Within PBEsol on HSE06 geometries, Si_{Al}–Cl_{O} in α-aluminum(III) oxide (space group R-3c) (charge -1, spin 1/2, about C1 symmetry, nucleus: Cl with 3 Al at 2.13 to 2.22 Å, part of the defect, 2.71 Å from the atom with the most spin) (remark: the sign means little, as η is near 1) is found to have a C_Q(³⁵Cl) of 15.5 MHz.
Within r2SCAN on HSE06 geometries, Cl_{O}–Ca_{Zr} in m-zirconium(IV) oxide (charge 0, spin 1/2, on the O site with 3 Zr at a mean 2.09 Å, about C1 symmetry, nucleus: Cl with 3 O at 2.43 to 2.68 Å, 3 Zr at 2.48 to 2.87 Å and 1 Ca at 2.59 Å, part of the defect, 2.43 Å from the atom with the most spin) (remark: this charge is never the stable one) is found to have a C_Q(³⁵Cl) of 13.9 MHz and a Voronoi spin population of the atom of 0.144 electrons.